First-principles data

Within r2SCAN+rVV10, Ru2NiAg (Cmmm) is found to have a near-Fermi-level density of states (DOS, window half-width ≈ 0.4 eV) of 1.332 states/eV per atom.
Hf substituting for Y (next to 8 Mg and 6 Y) in SrMg5Y4 (P4/mmm) (1 in 16) was studied in optB86b-vdW, where its near-Fermi-level density of states (DOS, window half-width ≈ 0.4 eV) equals 1.017 states/eV per atom.
Within HSEsol, the Pb_Ti defect (14-fold site) in omega-phase Ti (1 of 36 replaced) (remark: doubtful: the average over energy may be far from the value at the Fermi level itself, and can even change the other way) is found to have a near-Fermi-level density of states (DOS, window half-width ≈ 0.4 eV) of 0.648 states/eV per atom.
Within HSE06 hybrid DFT, the neutral Ca_Pt defect in tetragonal CaPt₄P₂ (P4₂/mnm, #136) (28-atom supercell) is found to have a near-Fermi-level density of states (DOS, window half-width ≈ 0.4 eV) of 0.316 states/eV per atom.
tetragonal TiNi (P4/nmm, #129) was studied in rev-vdW-DF2, where its near-Fermi-level density of states (DOS, window half-width ≈ 0.4 eV) equals 1.173 states/eV per atom.
Within r2SCAN meta-GGA, the (112̄0) facet of hexagonal ScTe (P6₃/mmc, #194) (8.1 Å thick film) is found to have a near-Fermi-level density of states (DOS, window half-width ≈ 0.4 eV) of 0.882 states/eV per atom.
Within HSE06 hybrid DFT, Cl substituting for Te in PtTe2 (P-3m1) (1 in 18) is found to have a near-Fermi-level density of states (DOS, window half-width ≈ 0.4 eV) of 0.298 states/eV per atom.
Within HSE06 hybrid DFT, a neutral Te vacancy in Hf2BTe (R-3m) (28-atom cell) is found to have a near-Fermi-level density of states (DOS, window half-width ≈ 0.4 eV) of 0.330 states/eV per atom.